{"formula": "isolated slab with 8 metal-atom layers built from bulk non-polar Pbcn Hf₀.₅Zr₀.₅O₂ in the (011) orientation", "case": "indexed on a 4.9 × 5.7 × 5.2 Å cell, Hf and Zr in alternate planes, with 2 H2O taken up on each face per 38 Å² cell", "xc": "r2SCAN+rVV10", "remark": "not checked against measurements; it may have no barrier to the lower form; sensitive to the arrangement of H; only metastable", "effective coordination number in cation layer 1, counted from the surface with the higher vacuum level": 5.2, "effective coordination number in cation layer 2, counted from the surface with the higher vacuum level": 5.8, "effective coordination number in cation layer 3, counted from the surface with the higher vacuum level": 5.8, "effective coordination number in cation layer 4, counted from the surface with the higher vacuum level": 5.8, "effective coordination number in cation layer 5, counted from the surface with the higher vacuum level": 5.8, "effective coordination number in cation layer 6, counted from the surface with the higher vacuum level": 5.8}
{"formula": "T-phase (P42/nmc) ZrO₂ (100) film with 8 layers of metal ions and vacuum on both sides", "case": "indexed on a 3.6 × 3.6 × 5.2 Å cell, 2×1 cell, bare", "xc": "r2SCAN+rVV10", "remark": "not checked against measurements; it may have no barrier to the lower form; only metastable", "effective coordination number in cation layer 1, counted from the surface with the higher vacuum level": 4.3, "effective coordination number in cation layer 2, counted from the surface with the higher vacuum level": 6.4, "effective coordination number in cation layer 3, counted from the surface with the higher vacuum level": 6.5, "effective coordination number in cation layer 4, counted from the surface with the higher vacuum level": 6.6, "effective coordination number in cation layer 5, counted from the surface with the higher vacuum level": 6.6, "effective coordination number in cation layer 6, counted from the surface with the higher vacuum level": 6.9}
{"formula": "a free-standing (100) film of 6 cation layers cut from body-centred tetragonal (P42/mnm) ZnO", "case": "indexed on a 5.5 × 5.5 × 3.3 Å cell, 2×1 cell, with 2 HF taken up on each face per 36 Å² cell", "xc": "r2SCAN+rVV10", "remark": "not checked against measurements", "cation layer 1 effective coordination number (layers numbered from the surface, mean of top and bottom)": 3.9, "cation layer 2 effective coordination number (layers numbered from the surface, mean of top and bottom)": 4.0, "cation layer 3 effective coordination number (layers numbered from the surface, mean of top and bottom)": 4.0}
{"formula": "(010)-cut slab of θ-Al₂O₃ (C2/m) with 10 cationic layers and vacuum on both sides", "case": "indexed on a 11.8 × 2.9 × 5.6 Å cell, with 6 H2O taken up on each face per 64 Å² cell", "xc": "r2SCAN+rVV10", "remark": "not checked against measurements", "cation layer 1 effective coordination number (layers numbered from the surface, mean of top and bottom)": 4.9, "cation layer 2 effective coordination number (layers numbered from the surface, mean of top and bottom)": 4.9, "cation layer 3 effective coordination number (layers numbered from the surface, mean of top and bottom)": 4.9, "cation layer 4 effective coordination number (layers numbered from the surface, mean of top and bottom)": 4.9, "cation layer 5 effective coordination number (layers numbered from the surface, mean of top and bottom)": 4.9}